First-principles data

Calculations on RhSi(110) on top of bcc W(110) with r²SCAN+rVV10 yield a work of separation of 4.13 J m⁻², a shortest nearest-neighbour distance across the interface of 2.38 Å and a work function of the film minus that of the substrate of 0.185 eV.
Calculations on Ima2 Ca2Ga2O5(010) on F-43m ZnS(110) with r²SCAN+rVV10 yield a work of separation of 1.22 J m⁻², a shortest nearest-neighbour distance across the interface of 1.96 Å and an interface dipole barrier of -0.819 eV.
Calculations on Rb2HgO2(001) on top of SrTiO3(100) with r²SCAN+rVV10 yield a work of separation of 1.49 J m⁻², a shortest nearest-neighbour distance across the interface of 2.17 Å and an interface dipole barrier of -4.90 eV.
Calculations on YPt2(111) on top of Pt2Si(101) with r²SCAN+rVV10 yield a work of separation of 3.22 J m⁻², a shortest nearest-neighbour distance across the interface of 2.52 Å and a work function of the film minus that of the substrate of -1.31 eV.
With r²SCAN+rVV10, we obtain for NaHF2(01-12) on top of MgS(100), coincidence cell 2 a work of separation of 0.468 J m⁻², a shortest nearest-neighbour distance across the interface of 2.07 Å and an interface dipole barrier of -2.22 eV.
With r²SCAN+rVV10, we obtain for BeS(100) on top of BaO(100) a work of separation of 1.49 J m⁻², a shortest nearest-neighbour distance across the interface of 1.48 Å and an interface dipole barrier of 1.85 eV.
Calculations on ScPd3(100) on top of NbSi2(0001), coincidence cell 4 with r²SCAN+rVV10 yield a work of separation of 4.01 J m⁻², a shortest nearest-neighbour distance across the interface of 2.32 Å and a work function of the film minus that of the substrate of 0.626 eV.
With r²SCAN+rVV10, we obtain for Cu3TaSe4(110) on top of MoSe2(0001) a work of separation of 0.356 J m⁻², a shortest nearest-neighbour distance across the interface of 2.35 Å and an interface dipole barrier of 0.362 eV.